{"formula": "elementary step Al(C2H5)3* + NiCl2* → Al(C2H5)3Cl* + NiCl* on Al/Ni-terminated NiAl(110)", "xc": "rev-vdW-DF2", "remark": "the saddle is only one stage's, and another may be higher; DFT didn't follow the whole path", "breaking Ni-Cl bond distance at the TS [Å]": 2.17, "d(Al–Cl) at the transition state for the incipient bond [Å]": 3.67, "imaginary frequency of the transition state (magnitude, rigid slab) [cm-1]": 20, "total net Bader charge of the adsorbed species in the TS geometry [e]": -1.25, "E_ZPE(TS) − E_ZPE(IS) [eV]": -0.01}